Computed values

compound, case, functional, result
[WO2(C6H4O2)2]²⁻ dianion in the aqueous phase, "distorted octahedral, singlet, ligand bound by 4 phenolic O; ligand, in any protonation state: catecholate", ωB97M-V/SMD//B3LYP-D4 with no outer waters, IAO charge on W 2.02 e; mean intrinsic atomic orbital charge per catecholate ligand -1.20 e; average net charge per oxo ligand from IAO population analysis -0.81 e
aqueous [WF4(OH)(H2O)]⁻, "octahedral, triplet", ωB97M-V/SMD//B3LYP-D4 with no outer waters, IAO charge on W 1.88 e; mean IAO partial charge on the F ligands -0.64 e; IAO fragment charge of the hydroxido ligand -0.49 e; net charge of the inner-sphere water molecule in the intrinsic atomic orbital basis 0.19 e; max q_IAO(H) 0.444 e; electron spin population at the tungsten centre 1.80